DFT results

Zr4Ta2SiC4 (space group C2/m, no. 12), 8 GPa by HSE06 hybrid DFT => calculated bandgap energy 0.00 eV
WS2 (space group R-3m, no. 166) by rev-vdW-DF2 => calculated bandgap energy 0.00 eV; vs experimental value: WS2 (P63/mmc): band gap = 1.35 eV (indirect)
HfZrGe2O8 (space group C2/m, no. 12) by DFT (PBEsol) => calculated bandgap energy 1.46 eV
LaAgGa (space group P63/mmc) by r2SCAN+D3(BJ) => calculated bandgap energy 0.00 eV
Zn2SnGeW2O12 (space group P-3) by M11 => calculated bandgap energy 9.37 eV
C4H5N3O2 (space group P1, no. 1), 6 GPa by r2SCAN+D3(BJ) => calculated bandgap energy 2.05 eV
MgNi6Ga (space group P4/mmm), on the lattice of MgPt6Ga by HSE06 hybrid DFT => calculated bandgap energy 0.00 eV
Ti4B2SnPb (space group P2/m, no. 10), lattice fixed to that of Ti4C2SnPb by r2SCAN meta-GGA => calculated bandgap energy 0.00 eV
HgZn2Cd2STe4 (space group P1), P1 order with 50% unlike pairs by HSE06 hybrid DFT => calculated bandgap energy 1.35 eV
Li9Mg2GeO3 (space group P-3m1, no. 164) by DFT (PBEsol) => calculated bandgap energy 0.00 eV
C2Cl4N3P (space group Cmcm, no. 63), uniaxial strain ε = -3% along [001] by HSE06+D3 => calculated bandgap energy 4.95 eV
HfSSe (space group P63mc, no. 186) by DFT-LDA => calculated bandgap energy 0.00 eV
SiO2 (space group P6222), +0.8% uniaxial strain along [0001] by optB88-vdW => calculated bandgap energy 6.27 eV; vs experimental value: unstrained SiO2 (phase not stated): band gap = 9.0 eV (indirect)
Nb3Mo3PbGe (space group R3, no. 146), uniaxial strain ε = +2% along [0001] by DFT (PBEsol) => calculated bandgap energy 0.00 eV
Kr (space group Im-3m) by revPBE0 => calculated bandgap energy 9.63 eV; vs experimental value: Kr (solid): band gap = 11.6 eV (direct)
Sc5Ni (space group P63/mmc, no. 194) by PBEsol+DMFT => calculated bandgap energy 0.00 eV
RuCoNi2Si8 (space group R-3m), at 12 GPa by HISS => calculated bandgap energy 0.00 eV
Ag3Sn (space group P63/mmc, no. 194) by TM => calculated bandgap energy 0.00 eV; vs experimental value: Ag3Sn (Pmmn): band gap = 0 eV (a metal, no gap)
TiVPb2S8 (space group P-3m1, no. 164) by PBEsol+SOC => calculated bandgap energy 0.00 eV
Sr3PbTi2O9 (space group P-3m1, no. 164), lattice fixed to that of Sr3PbSn2O9 by HSE06 hybrid DFT => calculated bandgap energy 3.02 eV
Co3Ni3GeSi5 (space group Pmm2, no. 25), -1.5% biaxial strain in (001), no Poisson relaxation by r2SCAN meta-GGA => calculated bandgap energy 0.00 eV
Nb5Ag (space group Cmmm) by TPSS => calculated bandgap energy 0.00 eV
GeH3Cl (space group Cmc21), at 1 GPa by HSE06+D3 => calculated bandgap energy 6.04 eV
C8H16N2O8S2 (space group P-1, no. 2) by r2SCAN+D3(BJ) => calculated bandgap energy 3.69 eV